Computed values

inward O diffusion step at the CoSi(100) surface terminated by Co and Si, O areal density 1.3 nm⁻², from the energetically preferred site in the top 2.15 Å to that 2.15–4.3 Å below the surface / RPBE on rescaled rev-vdW-DF2 geometries (remark: not checked against measurements; a lower route may have been missed) / overall electronic energy barrier (w/o ZPVE) 1.37 eV
EtOH adsorbed on bare α-Al2O3(0001), 0.73 intact molecules per nm² / r2SCAN+rVV10 / adsorbate charge state from Bader charge analysis (net charge, electron gain negative) 0.00 e / vacuum level shift ΔE_vac due to adsorption -0.53 eV
polar orthorhombic (Pca21) ZrO2 with Er on 6.25% of the cation sites and compensating vacancies on 1.56% of the O sites, (001) film at 0% biaxial strain, one quasi-random Zr30Er2O63 cell, single domain, axis 1 the long one and 3 along the polarization as counted from fluorite / LDA (remark: not checked against measurements) / e33 piezoelectric coefficient -1.61 C/m² / e31 piezoelectric coefficient -0.72 C/m² / e32 piezoelectric coefficient -1.60 C/m² / e15 piezoelectric coefficient -0.08 C/m² / e24 piezoelectric coefficient 0.77 C/m²
amorphous indium-zinc oxide (1:1 In:Zn), O atom (bonded to 3 In and 1 Zn; 2.48 Å from the defect) at an O vacancy holding two H (charge 0; as two H on metals; the missing O was bonded to 4 In; nearest metals In at 2.1 Å, In at 2.1 Å, In at 2.3 Å, In at 2.5 Å and In at 3.5 Å) / r²SCAN (remark: such values missed their lab check; a learned potential made the glass; includes a lasting rearrangement of the glass) / ¹⁷O quadrupole coupling constant (C_Q) 1.63 MHz / electric-field-gradient (EFG) asymmetry η 0.46
α-cristobalite SiO2(101) with 4.9 single silanols per nm², C atom (in C9H16HfN2; bonded to H, 2 C and Hf; one of 5 alike) of the adsorbed product of the step O-Hf(C5H5)(NMe2)2* + H → O-Hf(C5H5)(NMe2)(NMeCH2)* + H2 (earlier: HfCp(NMe2)3 binds at O-H and loses NMe2 as HNMe2), coverage 0.61 per nm² / r2SCAN ΔSCF on r2SCAN+rVV10 geometries (remark: not checked against measurements; the product may have lower forms) / C 1s core-level shift (CLS) referenced to the C atom with H, 2 C and Hf neighbors in an isolated HfCp(NMe2)3 molecule 0.25 eV / initial-state part of the C 1s shift (relative to C bonded to H, 2 C and Hf in gaseous HfCp(NMe2)3) 0.81 eV / final-state (screening) part of the C 1s shift (relative to C bonded to H, 2 C and Hf in gaseous HfCp(NMe2)3) -0.56 eV
single-layer NbOCl2 with the NbOI2-type structure, at +2% strain along the metal-oxygen chain axis with the other axis held, in a form with no polar shift, on the polar form's lattice / PBEsol (remark: not checked against measurements) / ΔE relative to the polar phase 153.89 meV per 8-atom cell
vapor-phase SiCl2 insertion into a bond of MoOCl3 producing MoO(SiCl3)Cl2 / ωB97X-D3(BJ) / transition-state entropy at 298 K and 1 bar (relative to the separated reactants, doublet path, step 2 of 2) -190.1 J/(mol K) / zero-point contribution to the transition-state enthalpy (relative to the separated reactants, doublet path, step 2 of 2) 5.7 kJ/mol
bare copper(111), reaction HfCp(NMe2)3 → Hf(C5H5)(NMe2)2* + NMe2* (HfCp(NMe2)3 = (cyclopentadienyl)tris(dimethylamido)hafnium) at a full inhibitor layer of iodoethane (bound by EtI → C2H5* + I*; 2.7 per nm²), cell footprint 1.48 nm², gas pressure set to 10 Pa / transition-state theory on rev-vdW-DF2//r2SCAN+rVV10 (remark: not checked against measurements; a structure isn't fully relaxed; from a constrained structure, not a true saddle; the inhibitors move aside, over an unknown barrier; with estimated vibrations) / log10 of the forward rate constant from the adsorbed state (s⁻¹) at 250 °C -9.4